Simulation summary

Q: What does HSE06 hybrid DFT give for tin at the molybdenum position in 3R-MoS₂ (μ_i = μ_i(pure element) for every species) (remark: a hybrid suits this metal reservoir poorly; not checked against measurements)?
A: The formation energy for E_F in the middle of the band gap is 5.15 eV, the stable charge state q at midgap E_F is -1 e, the charge-state 0 formation energy (E_F at the VB maximum) is 5.58 eV, the charge-state -1 formation energy (E_F at the VB maximum) is 5.82 eV and the charge-state -2 formation energy (E_F at the VB maximum) is 6.59 eV.

Task: estimate the HSE06 hybrid DFT result for bromine at the oxygen position in B-Ta₂O₅ (C2/c, No. 15) (Wyckoff site 4e with 2 Ta neighbors at an average distance of 1.91 Å, chemical potentials set to those of the pure elements) (remark: not checked against measurements).
Answer: formation energy for E_F in the middle of the band gap 3.19 eV, stable charge state q at midgap E_F 1 e, charge-state +3 formation energy (E_F at the VB maximum) -1.28 eV, charge-state +1 formation energy (E_F at the VB maximum) 0.81 eV and charge-state 0 formation energy (E_F at the VB maximum) 5.37 eV

Task: estimate the rev-vdW-DF2 with HSE06 band edges result for gadolinium at the zirconium position in zircon-type ZrSiO₄ (μ_i = μ_i(pure element) for every species) (remark: the guest's 4f shell is frozen; not checked against measurements).
Answer: formation energy for E_F in the middle of the band gap 0.88 eV and stable charge state q at midgap E_F -1 e

Q: What does r2SCAN with HSE06 band edges give for interstitial Ta in anatase TiO2 (I41/amd) (with the pure elements as reservoirs) (remark: a lower state may be missing; an unsure finite-size correction; not checked against measurements)?
A: The formation energy for E_F in the middle of the band gap is -7.13 eV and the stable charge state q at midgap E_F is 5 e.